We ran r²SCAN on SrCdSiSe4 (Ama2) and found that its volumetric mass density is 4.66 g/cm³, its energy above the lowest-energy combination of other phases is -17 meV per atom and its energy of cohesion is 3.68 eV atom⁻¹.

We ran r²SCAN on Ca3Pd12Ag (Im-3m) and found that its volumetric mass density is 9.38 g/cm³, its energy above the lowest-energy combination of other phases is 56 meV per atom, its energy of cohesion is 4.03 eV atom⁻¹ and its total DOS at the Fermi energy is 1.05 per eV per atom.

When ScPdSi (Pnma) is calculated with r²SCAN, the volumetric mass density is 6.01 g/cm³, the energy above the lowest-energy combination of other phases is -24 meV per atom, the energy of cohesion is 5.27 eV atom⁻¹ and the total DOS at the Fermi energy is 0.49 per eV per atom.

We ran r²SCAN on MnFe5Al4 (Pmmm) and found that its volumetric mass density is 5.73 g/cm³, its energy above the lowest-energy combination of other phases is 81 meV per atom, its energy of cohesion is 4.26 eV atom⁻¹ and its total DOS at the Fermi energy is 0.47 per eV per atom.

We ran r²SCAN on SrCa2(OH)F5 (R-3m) and found that its volumetric mass density is 3.41 g/cm³, its energy above the lowest-energy combination of other phases is 22 meV per atom and its energy of cohesion is 5.20 eV atom⁻¹.

We ran r²SCAN on YCuMg3S5 (P3m1) and found that its volumetric mass density is 3.38 g/cm³, its energy above the lowest-energy combination of other phases is 64 meV per atom and its energy of cohesion is 4.38 eV atom⁻¹.

When KSr2YPtZn3 (Cm) is calculated with r2SCAN+rVV10, the volumetric mass density is 4.42 g/cm³, the energy above the lowest-energy combination of other phases is 29 meV per atom, the energy of cohesion is 2.99 eV atom⁻¹ and the total DOS at the Fermi energy is 0.66 per eV per atom.

We ran LDA on YNi2 (P6/mmm) and found that its volumetric mass density is 7.13 g/cm³, its energy above the lowest-energy combination of other phases is 84 meV per atom and its total DOS at the Fermi energy is 1.25 per eV per atom.

When Ti5ON3 (R3m) is calculated with r²SCAN, the volumetric mass density is 5.26 g/cm³, the energy above the lowest-energy combination of other phases is 59 meV per atom, the energy of cohesion is 6.45 eV atom⁻¹ and the total DOS at the Fermi energy is 0.44 per eV per atom.

We ran r2SCAN+rVV10 on WAsPSe2 (P3m1) and found that its volumetric mass density is 6.76 g/cm³, its energy above the lowest-energy combination of other phases is 48 meV per atom and its energy of cohesion is 4.41 eV atom⁻¹.

When BiRhTi4Sn14O40 (P-1) is calculated with r2SCANh, the volumetric mass density is 6.66 g/cm³.

We ran r²SCAN on Sr2Mn2O4Se (Pnma) and found that its volumetric mass density is 4.64 g/cm³, its energy above the lowest-energy combination of other phases is -19 meV per atom and its energy of cohesion is 5.11 eV atom⁻¹.

When NbFeSn (Pnma) is calculated with r²SCAN, the volumetric mass density is 8.67 g/cm³, the energy above the lowest-energy combination of other phases is 114 meV per atom, the energy of cohesion is 4.78 eV atom⁻¹ and the total DOS at the Fermi energy is 0.46 per eV per atom.

When Rb2Ir3Pt7Si5 (C2) is calculated with GGA-PBEsol, the volumetric mass density is 12.11 g/cm³, the energy above the lowest-energy combination of other phases is 250 meV per atom and the total DOS at the Fermi energy is 0.42 per eV per atom.

We ran r²SCAN on SnGeO4 (P-42_1m) and found that its volumetric mass density is 6.61 g/cm³ and its energy of cohesion is 4.85 eV atom⁻¹.

When Mg3TaN4 (I4/mmm) is calculated with r²SCAN, the volumetric mass density is 6.24 g/cm³, the energy above the lowest-energy combination of other phases is 161 meV per atom, the energy of cohesion is 5.05 eV atom⁻¹ and the total DOS at the Fermi energy is 0.44 per eV per atom.

We ran GGA-PBEsol on Zr5Ge3O16 (P-4) and found that its volumetric mass density is 6.05 g/cm³ and its energy above the lowest-energy combination of other phases is 14 meV per atom.

When CdTa27WSi8N40 (R3m) is calculated with r²SCAN, the volumetric mass density is 11.69 g/cm³, the energy above the lowest-energy combination of other phases is 58 meV per atom, the energy of cohesion is 7.12 eV atom⁻¹ and the total DOS at the Fermi energy is 0.05 per eV per atom.

When CaV3O4 (Cmmm) is calculated with r2SCAN+U, the volumetric mass density is 4.91 g/cm³ and the energy above the lowest-energy combination of other phases is 58 meV per atom.

We ran r²SCAN on Li2MgSiSe4 (I-4) and found that its volumetric mass density is 3.34 g/cm³, its energy above the lowest-energy combination of other phases is 1 meV per atom and its energy of cohesion is 3.59 eV atom⁻¹.

We ran r²SCAN on Sn7Ge3O20 (Cmmm) and found that its volumetric mass density is 6.71 g/cm³, its energy above the lowest-energy combination of other phases is 33 meV per atom and its energy of cohesion is 4.82 eV atom⁻¹.

When CsCuCl2 (I4/mcm) is calculated with r²SCAN, the volumetric mass density is 3.35 g/cm³, the energy above the lowest-energy combination of other phases is 19 meV per atom and the energy of cohesion is 3.24 eV atom⁻¹.

We ran r2SCAN+rVV10 on Tl4SrTe3 (I4/mcm) and found that its volumetric mass density is 8.08 g/cm³, its energy above the lowest-energy combination of other phases is 4 meV per atom and its energy of cohesion is 3.12 eV atom⁻¹.

When orthorhombic perovskite yttrium scandate is calculated with r²SCAN, the volumetric mass density is 4.93 g/cm³, the energy above the lowest-energy combination of other phases is 15 meV per atom and the energy of cohesion is 7.17 eV atom⁻¹. When it is measured, the density is 4.931 g/cm³ (perovskite, from unit-cell volume).

When Ni5Mn2O8 (Immm) is calculated with r²SCAN, the volumetric mass density is 6.04 g/cm³, the energy above the lowest-energy combination of other phases is 34 meV per atom and the energy of cohesion is 4.94 eV atom⁻¹.

When Hf5Sn3 (P63/mcm) is calculated with r²SCAN, the volumetric mass density is 11.88 g/cm³, the energy of cohesion is 5.63 eV atom⁻¹ and the total DOS at the Fermi energy is 0.453 per eV per atom.

We ran r2SCAN+rVV10 on Zn3Ge2Te6 (P3m1) and found that its volumetric mass density is 5.94 g/cm³, its energy above the lowest-energy combination of other phases is 101 meV per atom, its energy of cohesion is 2.76 eV atom⁻¹ and its total DOS at the Fermi energy is 0.49 per eV per atom.

We ran r²SCAN on Ba4CaH4(CN2)3 (P4/mbm) and found that its volumetric mass density is 3.94 g/cm³ and its energy of cohesion is 4.77 eV atom⁻¹.

We ran r2SCAN+rVV10 on cubic perovskite SrTaO3 and found that its volumetric mass density is 8.08 g/cm³, its energy above the lowest-energy combination of other phases is 69 meV per atom, its energy of cohesion is 6.95 eV atom⁻¹ and its total DOS at the Fermi energy is 0.22 per eV per atom.

We ran r²SCAN on Gd2AlO3N (I4mm) and found that its volumetric mass density is 8.21 g/cm³, its energy above the lowest-energy combination of other phases is 69 meV per atom and its energy of cohesion is 6.62 eV atom⁻¹.

When chalcopyrite LiGaTe2 (I-42d) is calculated with r2SCAN+rVV10, the volumetric mass density is 4.67 g/cm³, the energy above the lowest-energy combination of other phases is -20 meV per atom and the energy of cohesion is 3.13 eV atom⁻¹.

When CsRbV2F6 (P63/mmc) is calculated with r2SCAN+U, the volumetric mass density is 4.29 g/cm³ and the energy above the lowest-energy combination of other phases is 41 meV per atom.